Compound	Symmetry	Case	Functional	Result
GeSiO4	Cmmm, No. 65	(010) in-plane biaxial strain of -0.8%	r2SCAN	longest distance from Si to its first shell of neighbours 1.789 Å; strain normal to the (010) plane 0.223 %
SnSiGe2	Pmm2, No. 25	-	r2SCAN	longest distance from Si to its first shell of neighbours 2.577 Å
orthorhombic BaSi2	-	(010) in-plane biaxial strain of +0.8%	r2SCAN	longest distance from Si to its first shell of neighbours 2.415 Å; strain normal to the (010) plane -0.532 %
Cu2ZnSiS2Te2	C2	-0.75% biaxial strain in the (001) plane	HSE06	longest distance from Si to its first shell of neighbours 2.164 Å; strain normal to the (001) plane 0.721 %
GeSi7	Cm, No. 8	(001) in-plane biaxial strain of -0.8%	HSE06	longest distance from Si to its first shell of neighbours 2.392 Å; strain normal to the (001) plane 0.488 %
Cu2SiS3	Imm2, No. 44	(010) in-plane biaxial strain of -2.25%	HSE06	longest distance from Si to its first shell of neighbours 2.231 Å; strain normal to the (010) plane 1.672 %
BaAg2SiS2Te2	C2, No. 5	(001) in-plane biaxial strain of +1.6%	HSE06	longest distance from Si to its first shell of neighbours 2.117 Å; strain normal to the (001) plane -0.902 %
Bi2SiO5	Cmc21	-1% uniaxial strain along [100]	r2SCAN	longest distance from Si to its first shell of neighbours 1.666 Å; mean transverse strain 0.249 %